DFT results

We ran r²SCAN+rVV10 on LiSiON (space group Pca21) and found that its position of the highest-frequency N-14 NQR line is 1.317 MHz. We ran r²SCAN+rVV10 on LiGeON (space group Pca21, no. 29) and found that its position of the highest-frequency N-14 NQR line is 2.166 MHz.